{"compound": "NH₂NH on Rh(211) in the presence of preadsorbed acac (1.7 ligands/nm²)", "system": "1.78 nm² cell, acac: acetylacetonate", "method": "rev-vdW-DF2", "net adsorbate charge (Bader partitioning of the electron density) [e]": -0.13, "work-function difference between the surface with and without the adsorbate [eV]": -0.27, "upper end of the adsorbate's harmonic vibrational spectrum [cm⁻¹]": 3349}
{"compound": "orthorhombic Sb₂S₃", "system": "C on the S site (C_{S}), on the 4c site with 3 Sb neighbours at a mean 2.72 Å", "method": "DD-RSH-CAM", "remark": "a further charge may be stable", "most positive stable charge state [e]": 6, "q_min (lowest stable charge state) [e]": -2}
{"compound": "gaseous Pt(OH)(acac)⁻", "system": "anion of: (acetylacetonato)(hydroxo)platinum", "method": "ωB97M-V//ωB97X-D3(BJ)", "2S+1 (ground state)": 2}
{"compound": "monoclinic ZrO₂", "space_group": "No. 14", "system": "Ni on the Zr site (Ni_{Zr}), charge +2, spin 1, about C1 symmetry, nucleus: Ni with 6 O at 1.84 to 2.00 Å, part of the defect, 1.92 Å from the atom with the most spin", "method": "DD-PBE0 on HSE06 geometries", "remark": "transition-metal guests' couplings missed their lab check; a lower, rearranged state exists; much of the isotropic part may be the PAW potential's error; the orbital term is left out, and may be large", "A_iso(⁶¹Ni) [MHz]": 8.79}